## Ti5Ge3 [No. 193], La_Ti defect (15-fold site), substituted fraction x = 1/20
r2SCAN+SOC results
near-Fermi-level density of states (DOS, window half-width ≈ 0.4 eV): 0.722 states/eV per atom

## Mg3SSe2 [Cc]
LDA results
calculated bandgap energy: 2.5 eV